A (10-10)-oriented surface of CdCo2F6 (P-31m, no. 162) (d_slab = 17.9 Å) was studied in DFT (PBEsol) (remark: doubtful: the cells may be in different spin or electronic states, so their differences needn't come from the stated change), where its electron affinity χ equals 4.7 eV.
A neutral Pd vacancy (next to 2 Au, 4 In and 6 Pd) in Pd5AuIn2 (I4/mmm) (32-atom cell, from the pure elements) was studied in PET-OMat-S (machine-learned potential), where its formation enthalpy equals 1.1 eV.
Within DFT (PBEsol), a (11-20)-oriented surface of Fe5Pt (R-3m, no. 166) (d_slab = 7.7 Å) (remark: not the ground state) is found to have a net magnetization of 2.3 μB/atom.
Within r2SCAN meta-GGA, a V_H^× center (site 1 of 2) in α-CaB2H8 (Fddd, no. 70) (44-atom host supercell, chemical potentials taken from the elemental phases) is found to have a formation enthalpy of 1.8 eV.
Within DFT-LDA, RbIrPoO6 (P312) is found to have a net magnetization of 0.2 μB/atom.
Within Stillinger-Weber (force field), Cd4ZnSeTe4 (I-4m2) is found to have a lowest optical phonon frequency at Γ (imaginary shown as negative) of 40.40 cm-1.
Co3Pt5 (Cmmm, no. 65) was studied in DFT (PBEsol), where its DOS within ~0.4 eV of EF equals 1.207 states/eV per atom, its spin polarization around the Fermi energy equals -45.56 % and its maximum local spin moment equals 1.945 μ_B.
Within PET-OMat-S (machine-learned potential), Fe2Ir (Cmcm, no. 63) (remark: not the ground state) is found to have a formation energy of 0.0 eV atom⁻¹.
Within HSE06 hybrid DFT, a Vac_O^× center (next to 2 Hf) in Ba3Hf2VO9 (P-3m1, no. 164) (30-atom host supercell, chemical potentials taken from the elemental phases) (remark: doubtful: it includes the strain energy of another functional's geometry) is found to have a formation enthalpy of 5.2 eV.
Within HSE06 hybrid DFT, the (010) surface of Cd4S3Se (C2/m) (7.7 Å film) is found to have an ionization potential of 5.6 eV.
Ta2WVS8 (Pmm2) was studied in SOGGA, where its net magnetization equals 0.1 μB/atom.
An Al_C^× center (next to 6 Ti) in Ti3WAl2C2 (P3m1, no. 156) (32-atom host supercell, chemical potentials taken from the elemental phases) was studied in mBEEF (remark: doubtful: it includes the strain energy of another functional's geometry), where its formation enthalpy equals 6.4 eV.